Calculated properties

| crystal | space group | theory | enthalpy of formation [eV atom⁻¹] | experiment |
|---|---|---|---|---|
| tetragonal CuRh2W | No. 139 | RPA@r2SCAN | -0.14 | - |
| hexagonal MoP | No. 187 | DFT-r2SCAN | -0.71 | - |
| cubic GaHfIrMg | No. 216 | SevenNet-l3i5 (machine-learned potential) | -0.55 | - |
| RhAg4 | I4/m | optB88-vdW | 0.15 | - |
| rhombohedral Ge5S4Se | No. 166 | r2SCAN+rVV10 | -0.22 | - |
| BaCdOSe | P63mc | PBEsol+D3 | -1.77 | - |
| rhombohedral F6InRh | No. 148 | DFT-PBEsol | -1.98 | - |
| CuInTe2 | I-42d | SOGGA | -0.18 | formation enthalpy = -107.1 kJ/mol |